DFT results

[DFT-PBEsol] hexagonal Ag3Ti [P6_3/mmc, #194]: single-crystal elastic constant C13 = 79.57 GPa, single-crystal elastic constant C33 = 220.8 GPa, single-crystal elastic constant C44 = 42.25 GPa, maximum phonon frequency at Γ (simulation cell) = 209.6 1/cm, largest local spin magnetic moment μ_spin = 0.665 μB, ΔE_mix vs. P63/mmc Ti and P63/mmc Ag = 97.48 meV/atom
[DFT-PBEsol] cubic AsAuSr2 [Fm-3m, #225], on the lattice of Ba2AuAs: softest optical mode frequency at q = 0 (negative if unstable) = 42.37 1/cm